Simulation summary

With r2SCAN+U, we obtain for NaVO(AsO4) [No. 14] a bulk modulus B of 88 GPa.
With r2SCAN, we obtain for Co2NiIn7 [I4/mmm] a bulk modulus B of 81 GPa.
Calculations on Ho2Te5O13 [No. 2] with r2SCAN+rVV10 yield a bulk modulus B of 49 GPa.
Calculations on MnRuGa [No. 119] with r2SCAN yield a bulk modulus B of 126 GPa.
Calculations on TiTaCo6 [No. 225] with PBEsol yield a bulk modulus B of 258 GPa.
With r2SCAN+U+rVV10, we obtain for Cu6Tc5O16 [No. 5] a bulk modulus B of 49 GPa.
With r2SCAN+U+rVV10, we obtain for Fe3S2I5 [I-4] a bulk modulus B of 15 GPa.
With r2SCAN, we obtain for ScTi5N6 [C2/m] a bulk modulus B of 281 GPa.
Calculations on MgTiO2 [C2] with r2SCAN+U yield a bulk modulus B of 164 GPa.
With r2SCAN, we obtain for In13P11S3 [No. 143] a bulk modulus B of 52 GPa.
Calculations on Ta2Cr3Pd7 [No. 164] with r2SCAN yield a bulk modulus B of 176 GPa.
With r2SCAN+rVV10, we obtain for K4Re2OCl10 [No. 139] a bulk modulus B of 21 GPa.
With r2SCAN, we obtain for Pd2Al3O7 [P3] a bulk modulus B of 212 GPa.
Calculations on Mg3CoAl2O8 [No. 12] with r2SCAN+U yield a bulk modulus B of 180 GPa.
With r2SCAN+U, we obtain for CoHfO3 [No. 62] a bulk modulus B of 186 GPa.
With r2SCAN, we obtain for Lu3CdN [Pm-3m] a bulk modulus B of 100 GPa.